First-principles data

compound  case  theory  remark  result
hydrogenated amorphous silicon carbonitride (SiCN:H) with 39% H (modelled as Si36N22C28H54)  reaction Si-H + HCl → Si-Cl + H2 of one molecule with one Si-H bond, at one 1.49 Å bond picked for a low transition state, with the attacked Si bonded to 1 H, 1 N and 2 C, and the leaving H to 1 Si, with the molecule beside it, before it reacts  r²SCAN+rVV10  the glass is a bond-switching model  distance between the attacked Si and the leaving H 1.51 Å; Si–Cl_mol distance at the attacked Si 3.88 Å; distance between the Cl of the molecule and the transferred H 1.31 Å; H–H distance between the leaving and transferred atoms 1.51 Å
Si40C44H60 model of a-SiC:H at 42 at% H  reaction Si-H + HF → Si-F + H2 of one molecule with one Si-H bond, at one 1.49 Å bond picked for a low transition state, with the attacked Si bonded to H at 1.49, C at 1.85, C at 1.93 and C at 1.97 Å, and the leaving H to 1 Si, with the molecule beside it, before it reacts  r²SCAN+rVV10  the glass is a bond-switching model  distance between the attacked Si and the leaving H 1.52 Å; Si–F_mol distance at the attacked Si 3.17 Å; distance between the F of the molecule and the transferred H 0.95 Å; H–H distance between the leaving and transferred atoms 1.47 Å